DFT results

Calculations on a polar o-phase (Pca21) HfO2 (001) film with 6 layers of metal ions and vacuum on both sides (P along [001], double-sided H2O adsorption (3 per face) with 1 H⁺ removed at P+ and re-adsorbed at P−, all per 26 Å² cell) with HSE06 on r2SCAN+rVV10 geometries (remark: not checked against measurements; some molecules are loosely bound and turn easily; sensitive to the arrangement of H) yield a vacuum level difference between the polar faces (positive minus negative) of 1.24 eV. Calculations on a polar o-phase (Pca21) ZrO2 (101) film with 8 layers of metal ions and vacuum on both sides (polar c axis, coverage of 3 HCl per 37 Å² on each face) with PBEsol on r2SCAN+rVV10 geometries (remark: not checked against measurements; it may have no barrier to the lower form; sensitive to the arrangement of H; only metastable) yield a vacuum level difference between the polar faces (positive minus negative) of -0.33 eV. With LDA on r2SCAN+rVV10 geometries, we obtain for a polar o-phase (Pca21) Hf0.5Zr0.5O2 (011) film with 8 layers of metal ions and vacuum on both sides (polar axis along c, alternating Hf and Zr planes, 3 H2O adsorbed per 37 Å² surface cell on each side) (remark: not checked against measurements; sensitive to the arrangement of H) a vacuum level difference between the polar faces (positive minus negative) of -2.08 eV. Calculations on a free-standing wurtzite (P6_3mc) ZnO(0001) slab with 4 cation layers (OH⁻/H⁺ adsorbed on the positive/negative polar surface, 2 of each per 2×2 supercell of area 36 Å²) with PBEsol on r2SCAN+rVV10 geometries (remark: not checked against measurements; sensitive to the arrangement of H) yield a vacuum level difference between the polar faces (positive minus negative) of -0.63 eV. Calculations on a free-standing (0001) film of 6 cation layers cut from wurtzite (P63mc) GaN (2×2 cell, with 3 × (OH⁻ added on the positive face and H⁺ added on the negative face) per 35 Å² cell) with r2SCAN+rVV10 (remark: not checked against measurements; sensitive to the arrangement of H) yield a vacuum level difference between the polar faces (positive minus negative) of 2.71 eV.